DFT results

crystal & case & theory & remark & result \\
\hline
GaInSSe$_{2}$ monolayer of the α-In$_{2}$Se$_{3}$ structure type, stacked Se-Ga-S-In-Se upward from the bottom & coherent polarization reversal at fixed lattice, polar form having its fourfold metal below & HSE06 on r²SCAN+rVV10 geometries & not checked against measurements; may be much lower on another path; not at this method's own saddle & polarisation switching barrier measured from the polar form 552.59 meV per 5-atom cell \\
an α-In2Se3-type monolayer of AlInSSe2 (Se-Al-S-In-Se from the bottom) & the polar form is the one with its fourfold metal below, uniform polarization reversal at fixed lattice & r²SCAN+rVV10 & not checked against measurements & polarisation switching barrier measured from the polar form 418.63 meV per 5-atom cell; E$_{b}$ (reversed → polar) 52.37 meV per 5-atom cell \\
α-In$_{2}$Se$_{3}$-type monolayer of AlGaSe$_{3}$ (Se-Al-Se-Ga-Se from the bottom) & coherent polarization reversal at fixed lattice, polar form having its fourfold metal below & HSE06 on r²SCAN+rVV10 geometries & not checked against measurements; not at this method's own saddle & polarisation switching barrier measured from the polar form -4.33 meV per 5-atom cell \\